the gas-phase oxidative addition Ru(cymene) + H2S → RuH(cymene)(SH), cymene: p-cymene by ωB97X-D3(BJ) → Hirshfeld charge of the ruthenium atom in the product 0.26 e
dried amorphous SiO2, with strained, exposed Si and 1.4 free OH per nm², Al atom (bonded to 3 C, and to O of the surface) of intact adsorbed AlEt3, coverage 0.69 per nm² by r2SCAN ΔSCF on r2SCAN+rVV10 geometries (remark: its lab check passed, but had no case like this; one small patch, and a learned potential made the glass; the surface is metastable, as it has a lower form; its calibration, in a metal, may not carry over; at best metastable, as a reacted form is lower) → binding energy E_b of the aluminum 2p3/2 level with respect to the vacuum level of the surface without adsorbates (calibrated to one measured line) 77.65 eV
yttrium and silicon co-doped monoclinic ZrO2 (P21/c) on 12.5% and 6.25% of cation sites respectively, with 3.12% of O sites vacant for charge compensation, zero pressure, one Zr26Y4Si2O62 SQS by r2SCAN+rVV10 (remark: the monoclinic phase is strongly distorted) → mean BEC of Y 3.91 e, mean BEC of Zr 5.18 e, mean BEC of Si 3.93 e, mean BEC of O -2.55 e
I adsorbed on clean W(110), coverage 7.1 nm⁻², reaction HI(g) → I(surface) + 1/2 H2(g), cell area 0.85 nm² by r2SCAN+rVV10 (remark: this method missed its lab check) → mean differential reaction energy over the range from zero to this coverage -2.25 eV
Al3Ru2 (space group I4/mmm, no. 139), vacancy-assisted Ga migration, substitutional on the Ru site, paired with V_Ru by DFT (r2SCAN) → QTAIM (Bader) net atomic charge of Ga at the saddle point -0.83 e, μ(Ga) at the transition state 0 μ_B, relaxation volume ΔV_rel at the transition state 7.6 Å3, closest Ga-Al contact in the saddle-point configuration 2.61 Å, closest Ga-Ru contact in the saddle-point configuration 2.78 Å
4H-SiC, Be incorporated on the Si sublattice, 4H polytype, charge -1, spin 1/2, on the hexagonal site of Si, about Cs symmetry, nucleus: Si with 4 C at 1.85 to 1.90 Å, 1.85 Å from the atom with the most spin, mean of 2 alike by hybrid DFT (HSE06) (remark: the isotropic part lacks core polarization) → isotropic hyperfine interaction with the ²⁹Si nucleus 27.2 MHz, ²⁹Si anisotropic HFCC A_aniso (A∥ = A_iso + 2A_aniso) 0.80 MHz
V_O defect in the interface region of Al2O3 on Si(001), 5.3 Å into the amorphous Al2O3 from interface 2, the lower (001) face of Si against Al2O3, at a site bonded to 3 Al, Fermi level at the VBM of Si, against O2 molecules by HISS (remark: one site in one model; not checked against measurements) → defect formation energy in charge state +1 6.15 eV, defect formation energy in charge state 0 6.86 eV
the reaction SiH4* + I* → SiH3* + HI* on Si-terminated Mo5Si3(110) by optB88-vdW//rev-vdW-DF2 (remark: the same calculation in rev-vdW-DF2 missed its lab check; the barrier may be too low, as DFT didn't follow the whole path; a much lower path may exist) → activation energy relative to the separately adsorbed reactants 2.30 eV
In-Ga-Zn oxide (amorphous, 3:1:2 metal atomic ratio), O atom (bonded to 3 In and 1 Zn; 3.17 Å from the defect) at an O vacancy holding one H (charge +1; as H on metal; the missing O was bonded to 1 In and 2 Zn; nearest metals Zn at 1.9 Å, Zn at 2.0 Å, In at 2.1 Å, In at 3.3 Å and Ga at 3.4 Å) by HSE06 on r2SCAN geometries (remark: such values missed their lab check; a learned potential made the glass) → ¹⁷O C_Q 2.53 MHz
adsorbed Cu monomer on two Cu monolayers grown pseudomorphically on Mo(110) by DFT-PBEsol (remark: not checked against measurements; it may sink or react before it hops; the adatom is partly embedded, or the surface buckles under it; the added element's arrangement is assumed) → surface migration energy by the hopping mechanism, easiest direction 0.208 eV, hopping diffusion barrier E_hop along the next-easiest direction after the easiest 0.288 eV
a-GaZnO (Ga:Zn = 5:1), Ga atom (bonded to 5 O; 3.46 Å from the defect) at an O vacancy holding one H (charge -1; as H on metal; the missing O was bonded to 3 Ga; nearest metals Ga at 1.8 Å, Ga at 1.8 Å, Ga at 2.5 Å, Ga at 3.4 Å and Ga at 3.7 Å) by HSE06 on r2SCAN geometries (remark: such values missed their lab check; a learned potential made the glass; metals trap two of the electrons) → ⁷¹Ga quadrupole coupling constant (C_Q) -12.6 MHz
rhombohedral perovskite AlLaO3, Ca incorporated on the La sublattice paired with N incorporated on the O sublattice, most stable configuration of each charge state by hybrid DFT (HSE06) (remark: rough, as the host's stress is far from linear; the supercell may bias an open shell's anisotropy; depends on the cell's size; its two charges lie on unlike sites or axes; not checked against measurements) → (+4/+3) charge transition level above the VBM at -1.5% hydrostatic volume change 0.507 eV, (+4/+3) charge transition level above the VBM at +1.5% hydrostatic volume change 0.638 eV